formula  symmetry  system  method  remark  result
Al2PBi  R-3m  -2.4% biaxial strain in the (0001) plane  GGA-PBE  -  calculated bandgap 0.00 eV
YLiSi  P-62m  -1.2% biaxial strain in the (0001) plane  GGA-PBEsol  doubtful  D(E) averaged from about 0.2 eV below to about 0.2 eV above E_F 0.108 states/eV per atom
TiO2-II  -  +3% (010) biaxial strain, out-of-plane dimension fixed  Buckingham (force field)  -  E(ε) − E(0) 27.00 meV/atom; mean biaxial stress (tension positive) 13.42 GPa
WMoTe4  Pm, No. 6  -  rVV10  -  D(E) averaged from about 0.4 eV below to about 0.4 eV above E_F 0.332 states/eV per atom